compound, symmetry, case, functional, remark, surface energy [J/m2]
GeO3Tl2(1-11) slab, P-1, -, r2SCAN, -, 0.24
AgIn2Zr5(010) slab, Cmmm, -, r2SCAN, -, 1.68
P2SSeSi2Ta(100) slab, Pnma, -, r2SCAN, -, 0.04
AlCd15PTe31Zn16(1-10) slab, P1, -, r2SCAN, -, 0.29
Hf3Ni3Sb4(110) slab, I-43d, treated as non-magnetic, r2SCAN, -, 1.33
AuCs2H2(10-14) slab, R-3m, -, r2SCAN+rVV10, -, 0.13
CoFe3Mn3RuZr4(0001) slab, P3m1, -, r2SCAN, -, 2.25
GaVO4, P3121, (01-11) surface, r2SCAN+U, -, 0.85
Mn2Pd6B, Fm-3m, (331) surface, r2SCAN, -, 1.76
Mg3O12PbTi4(211) slab, Im-3, -, r2SCAN, perhaps lowered by a distortion, 1.19
Ni4ScSi(001) slab, Cmmm, treated as non-magnetic, r2SCAN, -, 2.22
MnAuSn, F-43m, (310) surface, r2SCAN, -, 1.10